Simulation summary

| compound | case | method | remark | result |
|---|---|---|---|---|
| methylated amorphous SiO2 (a model of SiOCH), with 2.8 Si-CH3 and 1.4 OH per nm² | SnCl4 adsorbed, 1.45 nm² cell | ωB97M-V//r²SCAN+rVV10 | not checked against measurements; one patch of a glass that a learned potential made; the slab may have a lower form | molecular adsorption energy (negative if bound) -0.61 eV |
| perovskite cell of 8 SrHfO3 units with 1 of its hafnium atoms replaced by silicon | SG R-3, σij = 0, pseudocubic a ≤ b ≤ c | DFT-PBEsol | not checked against measurements | lattice constant a 4.022 Å; lattice constant b 4.022 Å; c-axis lattice constant 4.022 Å; volume per f.u. 65.08 Å^3; average M–X–M angle between connected octahedra 160.9 °; largest cell-angle deviation Δθ_max from 90° 0.1 ° |